Compound & Symmetry & Method & Result \\
\hline
Ca3Cd3PdO8 & R-3m & DFT (r2SCAN) & effective mass of conduction electrons within the a–b plane 0.94 m0; effective mass of electrons along the crystallographic c axis 1.1 m0 \\
PmBr$_2$F & R3m, #160 & r2SCAN+rVV10 & effective mass of conduction electrons within the a–b plane 0.69 m0; effective mass of electrons along the crystallographic c axis 3.2 m0 \\
ScSr$_2$O$_3$Br & P4/nmm, #129 & r2SCAN+rVV10 & effective mass of conduction electrons within the a–b plane 0.43 m0; effective mass of electrons along the crystallographic c axis 2.2 m0 \\
PdCu$_2$K$_2$Br$_6$ & C2/m, #12 & r2SCAN+rVV10 & electron effective mass along [010] 1.0 m0; effective mass of electrons along the crystallographic c axis 3.1 m0 \\
TlNi(CO3)2 & R-3 & r2SCAN+U & effective mass of conduction electrons within the a–b plane 2.1 m0; effective mass of electrons along the crystallographic c axis 7.8 m0 \\
Ag5(AsO4)Se & P4/nmm & DFT (r2SCAN) & effective mass of conduction electrons within the a–b plane 0.23 m0; effective mass of electrons along the crystallographic c axis 0.25 m0 \\
KNi2(SeO4)2(OH)·H2O & Cm & r2SCAN+U & electron effective mass at 10° from [10$\bar{1}$] 0.54 m0; electron effective mass along [010] 0.65 m0; electron effective mass along [101] 0.67 m0 \\
HgZn(SeCN)4 & I-4 & DFT (r2SCAN) & effective mass of conduction electrons within the a–b plane 1.8 m0; effective mass of electrons along the crystallographic c axis 1.6 m0 \\
ThPr$_2$Cs$_2$Te$_6$ & C2/m, #12 & r2SCAN+rVV10 & electron effective mass along [010] 0.49 m0; m$_e$* at 5° from a 0.60 m0; electron effective mass in a direction tilted 5 degrees from the perpendicular to the ab plane 1.2 m0 \\
PdCd$_2$Rb$_2$Br$_8$ & C2/m, #12 & r2SCAN+rVV10 & electron effective mass along [010] 0.88 m0 \\
alpha-GeTe & R3m & r2SCAN+rVV10 & effective mass of conduction electrons within the a–b plane 0.32 m0; effective mass of electrons along the crystallographic c axis 0.089 m0 \\
Al$_2$MnI$_8$ & C2/m, #12 & r2SCAN+U+rVV10 & m$_n$* at 6° to the bc-plane normal 0.59 m0; electron effective mass along [010] 0.91 m0; effective electron mass at 6° to the c direction 2.0 m0 \\